## N3U2 (10-11) surface (#164), 8.3 Å slab
r2SCAN results
density of states within about 0.2 eV of the Fermi level: 0.533 states/eV per atom
spin polarisation near the Fermi level: 97.73 %
largest spin moment on one atom: 1.848 μB

## IrPtZnZr (100) surface (#119), 8.2 Å slab
BLYP results
density of states within about 0.2 eV of the Fermi level: 0.627 states/eV per atom

## C3NbTa2 (#164)
optB88-vdW results
density of states within about 0.2 eV of the Fermi level: 0.329 states/eV per atom

## CoCu4 (10-11) surface (#166), 8.6 Å slab
r2SCAN results
density of states within about 0.2 eV of the Fermi level: 0.409 states/eV per atom
spin polarisation near the Fermi level: -28.13 %
largest spin moment on one atom: 1.969 μB